Computed values

crystal; symmetry; system; functional; remark; lowest optical phonon at the zone centre (negative if imaginary) [cm⁻¹]
Fe3Co4Ge2; #164; -; SevenNet-l3i5 (machine-learned potential); -; 74.86
ordered Zn0.5Hg0.5S0.5Se0.5; #156; -1.5% biaxial strain in the (10-10) plane; Stillinger-Weber (force field); -; 68.32
Fe2RhCo2NiGa2; #115; -; r2SCAN; -; 116.4
Y3Fe3Sn; #63; -; r2SCAN; doubtful; 42.12
K2PbGe2Te4; #12; -; SevenNet-0 (machine-learned potential); -; -30.62
TiFe2Al; P4/mmm; -2.25% biaxial strain in the (100) plane; r2SCAN; doubtful: the run may have ended in a false, metastable or unconverged electronic or spin state; -437.1
TiCuFeAl; F-43m; -; HSE06; -; 187.5
Al2PoTe2; #44; -; optB88-vdW; -; 27.07
TiCo4Ge6; #121; -; PET-OMat-S (machine-learned potential); -; 59.58
CoNi5Al; #107; -; EAM (force field); doubtful: it relaxed to a cell whose proportions differ from the given one's by over 8%; 74.07
ScCuF6; #166; -; SevenNet-0 (machine-learned potential); -; -213.4
PdAgZnGa; #216; -; HSE06; -; 102.6